| formula | space group | case | theory | remark | result |
|---|---|---|---|---|---|
| rocksalt magnesium monoxide | - | Va_Mg–Hᵢ, charge +1, spin 1, about Cs symmetry, nucleus: O with 5 Mg at 2.05 to 2.09 Å, 3.03 Å from the atom with the most spin, mean of 2 alike | PBEsol on HSE06 geometries | HSE06, which gave the structure, may spread the hole too far | a_iso(¹⁷O) -2.89 MHz; electron–nuclear dipolar coupling constant T for ¹⁷O (A∥ = A_iso + 2T) -7.86 MHz; e²qQ/h for ¹⁷O -1.39 MHz; spin-up minus spin-down electron count in the atom's Voronoi cell 0.133 electrons |
| alpha-quartz silicon(IV) oxide | - | C_O–C_Si, charge +1, spin 1/2, about C1 symmetry, nucleus: O with 1 C at 1.28 Å and 1 Si at 1.71 Å, 2.41 Å from the atom with the most spin | DD-PBE0 on HSE06 geometries | - | a_iso(¹⁷O) -9.16 MHz; electron–nuclear dipolar coupling constant T for ¹⁷O (A∥ = A_iso + 2T) -8.97 MHz; e²qQ/h for ¹⁷O -8.51 MHz; spin-up minus spin-down electron count in the atom's Voronoi cell 0.044 electrons |
| HfSiO4 | I41/amd | N on O's site next to interstitial H, charge -1, spin 1/2, about C1 symmetry, nucleus: O with 1 Si at 1.61 Å and 2 Hf at 2.21 Å, 2.21 Å from the atom with the most spin | r²SCAN on HSE06 geometries | this charge is never the stable one; in a test radical the isotropic part was over 25% off the all-electron value | a_iso(¹⁷O) 0.26 MHz; electron–nuclear dipolar coupling constant T for ¹⁷O (A∥ = A_iso + 2T) -0.87 MHz |
| β-gallium sesquioxide | C2/m | Co_Ga, charge +1, spin 1/2, on the Ga site with 6 O at a mean 2.00 Å, about Cs symmetry, nucleus: O with 1 Co at 1.87 Å and 2 Ga at 1.87 to 1.99 Å, 1.87 Å from the atom with the most spin, mean of 2 alike | HSE06 | - | a_iso(¹⁷O) -2.83 MHz; electron–nuclear dipolar coupling constant T for ¹⁷O (A∥ = A_iso + 2T) 9.86 MHz; spin-up minus spin-down electron count in the atom's Voronoi cell -0.023 electrons; integrated p spin density inside the atomic PAW sphere -0.021 electrons |